DFT results

Task: estimate the BLYP result for cubic Re2V (Fd-3m, #227).
Answer: DOS near E_F (about ±0.2 eV) 0.984 states/eV per atom, degree of spin polarisation around E_F -11.34 % and maximum site-projected spin moment 1.461 μB

Q: What does PBEsol+SOC give for tetragonal AgCo4Ru5 (P4/mmm, #123) (remark: doubtful)?
A: The magnetic moment is 0.32 μB per atom.

Q: What does HSEsol give for orthorhombic Hf2Mo9Ti (Immm, #71)?
A: The computed band-gap energy is 0.00 eV.

Q: What does PET-OMAD-S (machine-learned potential) give for B1 magnesium selenide (at 2 GPa)?
A: The volume is 19.6 Å³ per atom.